Computed values

Within HLE17, a La dopant on a Ta site in M'-GdTaO4 (1 in 4) is found to have a total spin moment per cell of 26 μ_B and a largest on-site spin moment of 6.673 μ_B.

Co2Pt2NiAl in C2/m, No. 12 was studied in r²SCAN, where its enthalpy of formation equals -0.33 eV/atom.

Within r²SCAN, Zr4RuRh3 in Amm2, No. 38 is found to have an avg. distance from Ru to its 11 NNs of 2.943 angstrom.

Within OFR2, Zr4Si4Te2SeS in I4mm, No. 107 is found to have an alloy formation enthalpy from the P4mm parent compounds Zr2Si2TeSe and Zr2Si2TeS of 2.459 meV atom⁻¹.

A neutral Ge vacancy (4-fold site) in Ba2Pt4NiGe3 in P-4m2 (30-atom cell) was studied in vdW-DF3-opt2, where its average DOS within approximately ±0.4 eV of the Fermi level equals 0.708 states/eV per atom.

Within vdW-DF-cx, a neutral In-site vacancy (9-fold site) in Au5In3 in Cmcm, No. 63 (32-atom cell) is found to have an average DOS within approximately ±0.4 eV of the Fermi level of 0.337 states/eV per atom.

Within r2SCAN+D3(BJ)-ATM, a neutral B-site vacancy (site 2 of 6) in Na3B20 in Cmmm, No. 65 (46-atom cell) is found to have an average DOS within approximately ±0.4 eV of the Fermi level of 0.065 states/eV per atom.

the Nb2VAu(110) surface in P4/mmm, No. 123 (9.1 Å film) was studied in r²SCAN, where its surface energy γ equals 1.94 J/m2.